DFT results

| Crystal | Symmetry | Case | Method | Result |
|---|---|---|---|---|
| AgIn(CO₃)₂ | No. 148 | N(O) center | the study of a defect (r²SCAN, against HSE06's band edges, with one trapped carrier's self-interaction removed) | defect's formation energy in mid-gap, under the growth that favours it 2.68 eV |
| KYMgCdSe₂S₂ | No. 160 | P(S) center | the study of a defect (r²SCAN, against HSE06's band edges, with one trapped carrier's self-interaction removed) | defect's formation energy in mid-gap, under the growth that favours it 1.23 eV |
| NaLaSe₂ | No. 141 | As(Se) center | the study of a defect (r²SCAN+rVV10, against HSE06's band edges) | defect's formation energy in mid-gap, under the growth that favours it 1.09 eV |
| TaBO₄ | No. 141 | Fᵢ center | the study of a defect (r²SCAN, against HSE06's band edges) | defect's formation energy in mid-gap, under the growth that favours it 4.32 eV; mid-gap cost of interstitial F from its element 1.81 eV |
| antiperovskite Ca₃SnO | - | Hᵢ center | the study of a defect (r²SCAN, against HSE06's band edges) | defect's formation energy in mid-gap, under the growth that favours it 1.46 eV |
| Be3SeS2 | Cmc21 | interstitial H | the study of a defect (r²SCAN, against HSE06's band edges) | defect's formation energy in mid-gap, under the growth that favours it 2.07 eV |
| ZnInAl₂AsSe₄ | No. 1 | N(Se) center | the study of a defect (r²SCAN+rVV10, against HSE06's band edges, with one trapped carrier's self-interaction removed) | defect's formation energy in mid-gap, under the growth that favours it 2.21 eV |
| Cd5Te4Se | P3m1 | interstitial H | the study of a defect (r²SCAN+rVV10, against HSE06's band edges) | defect's formation energy in mid-gap, under the growth that favours it 1.50 eV |
| half-Heusler TaIrGe | - | Hᵢ center | the study of a defect (r²SCAN, against HSE06's band edges) | defect's formation energy in mid-gap, under the growth that favours it 1.56 eV |
| Tm₂Te₃ | No. 70 | Hᵢ center | the study of a defect (r²SCAN, against HSE06's band edges) | defect's formation energy in mid-gap, under the growth that favours it 1.79 eV; formation energy of interstitial H⁺ at the valence-band top 1.18 eV |
| RbLi₄AsI₂ | No. 123 | Te(I) center | the study of a defect (r²SCAN+rVV10, against HSE06's band edges, with one trapped carrier's self-interaction removed) | defect's formation energy in mid-gap, under the growth that favours it 0.04 eV |
| Li₂CuI₃ | No. 36 | Te(I) center | the study of a defect (r²SCAN, against HSE06's band edges) | defect's formation energy in mid-gap, under the growth that favours it 0.69 eV |